DFT results

Q: What does r2SCAN+rVV10 give for Sn2Ge4Te7 in R-3m (remark: metallic, and in good metals electrons carry most of the heat)?
A: The lower limit of lattice thermal conductivity is 0.34 W/m-K.